First-principles data

According to r²SCAN+D3(BJ), neutral interstitial Xe in SrAg₂Al₃ in P6/mmm (supercell size: 36 atoms, reference: pure elements) has a formation energy of 6.01 eV. At the PBEsol level, the (110) surface of SnSTe in Imma (8.3-Å-thick slab) shows an ionisation energy of 5.47 eV. According to r2SCAN, substitutional Re on the Si site in dimagnesium silicate in Cmc2₁ (1/6 substitution) (remark: doubtful) has a substitution energy E_sub of 4.81 eV. According to r²SCAN+D3(BJ), substitutional Sc on the vanadium site in WVS₄ in P3̄m1 (1/6 substitution) has a substitution energy E_sub of -0.37 eV. According to r2SCAN, Zr₃Ti₃C₂N₄ in Pmm2 has a density of states within about 0.4 eV of the Fermi energy of 0.329 states/eV per atom. At the HSE06 level, the (100) surface of Hg2Zn3S5 in Imm2 (3.9 Å film) shows a surface energy σ of 0.25 J/m². According to PBEsol, FeCo₁₁Ni₃Cu₃ in Cm (closely spaced dopants) has a density of states within about 0.4 eV of the Fermi energy of 0.980 states/eV per atom, a spin polarisation of the electronic states near the Fermi level of -50.96 %, a total spin magnetic moment of the cell of 43.67 μ_B, a maximum local spin moment of 2.423 μ_B and a defect pairing energy (negative when pairing is favourable) of 0.107 eV. According to r2SCAN, substitutional Si on the Cu site in auricupride (AuCu₃) (1/24 substitution) has a substitution energy E_sub of 0.22 eV. At the HSE06 level, substitutional Bi on the S site (site 3 of 4) in RbNbS₃ in Cm (1/18 substitution) shows a computed HOMO-LUMO gap of 0.982 eV, a total spin magnetic moment of the cell of 1 μ_B and a maximum local spin moment of 0.377 μ_B. According to r2SCAN, Si₈CGe₇ in Pmm2 has a unit-cell edge length a of 3.821 Å, a unit cell dimension b of 7.649 Å and a lattice constant c of 10.79 Å. According to r²SCAN+SOC, the (101̄0) surface of LaRh₂ in P6₃/mmc (9.3-Å-thick slab) (remark: doubtful: it includes the strain energy of another functional's geometry) has a surface energy σ of 1.46 J/m². According to vdW-DF2, substitutional Zn on the Al site (site 1 of 4) in Ga₄Al₄N₇As in Cm (1/8 substitution) has a density of states within about 0.4 eV of the Fermi energy of 0.018 states/eV per atom. According to PBEsol, TiNbRu2 in P4/mmm has an average volume per atom of 14.8 Å³ per atom. At the PBEsol level, substitutional Ge on the Ga site in Ta₁₀Ga₆C in P3̄1m (1/12 substitution) shows a density of states within about 0.4 eV of the Fermi energy of 0.429 states/eV per atom. According to r²SCAN+D3(BJ), Ta₂Cr₂O₁₁ in R3̄m has a unit-cell edge length a of 5.524 Å, a lattice constant c of 24.16 Å, a density of 5.008 g/cc, a ⟨d_NN⟩ of 1.715 Å and an average interlayer spacing of 8.054 Å. At the PBEsol level, IrPt in P4/nmm shows a density of states within about 0.4 eV of the Fermi energy of 1.141 states/eV per atom. At the HSE06 level, an ultrathin sheet of stannic selenide shows a computed largest gap near E_F of 1.483 eV and a computed HOMO-LUMO gap of 1.483 eV. According to BEEF-vdW, a neutral Au interstitial in Ba2Au3Zn4Ge in P-4m2 (30-atom cell) has a density of states within about 0.4 eV of the Fermi energy of 0.432 states/eV per atom. At the HISS level, BaSrTl₂I₆ in R3 shows a computed largest gap near E_F of 4.531 eV and a computed HOMO-LUMO gap of 4.531 eV. According to PBEsol, a slab model of the (100) surface of BaGaAlTe₄ (film thickness ~8 Å, plane indexed on the ordered lattice, Se replacing the outermost Te atoms) has a ⟨d_NN⟩ of 2.643 Å, an out-of-plane distance between the outermost atoms of 6.628 Å and a shortest interatomic distance between a substituted site and the remainder of the film of 2.427 Å. At the GAM level, substitutional Al on the As site in Ba₄AsSe₂ in Cmcm (25% Al-doped) shows a density of states within about 0.4 eV of the Fermi energy of 0.535 states/eV per atom. At the HSE06 level, substitutional Ta on the Nb site (site 1 of 3) in Nb₅WC₂N₄ in Imm2 (1/10 substitution) shows a density of states within about 0.4 eV of the Fermi energy of 0.269 states/eV per atom. At the HSE06 level, the (100) surface of SrMgIn₃ in I4̄m2 (7.0-Å-thick slab) shows a computed energy gap of 0.00 eV. At the OFR2 level, Co₁₆Ni₂P₉ in P1 (two solute atoms far from each other) shows a density of states within about 0.4 eV of the Fermi energy of 0.751 states/eV per atom, a spin polarisation of the electronic states near the Fermi level of -49.33 %, a total spin magnetic moment of the cell of 7.897 μ_B and a maximum local spin moment of 1.115 μ_B.